Q: What does transition-state theory on rev-vdW-DF2//r2SCAN+rVV10 give for dimethylamine adsorbed on a full inhibitor layer of (dimethylamino)trimethylsilane (bound by SiMe3(NMe2) + H* → SiC3H9* + C2H7N; 0.7 per nm²) on model SiOCH: methylated a-SiO2, 2.8 Si-CH3 nm⁻², 1.4 OH nm⁻² (1.45 nm² cell, gas at 10 Pa) (remark: r2SCAN+rVV10 missed its lab check on layers' densities and losses; one patch of a glass that a learned potential made; the slab may have a lower form)?
A: The log10 of the equilibrium fractional coverage by the intact molecule, ignoring reactions (250 °C) is -8.9.

Q: What does transition-state theory on ωB97M-V//r2SCAN+rVV10 give for H2 adsorbed on a full inhibitor layer of butylphosphonic acid (bound by BuPO3H2 + OH* → PC4H10O3* + H2O; 1.4 per nm²) on amorphous WO3 with 4.1 OH per nm² (a model of tungsten's native oxide) (1.46 nm² cell, gas at 10 Pa) (remark: r2SCAN+rVV10 missed its lab check on layers' densities and losses; one patch of a glass that a learned potential made)?
A: The log10 of the equilibrium fractional coverage by the intact molecule, ignoring reactions (250 °C) is -7.9.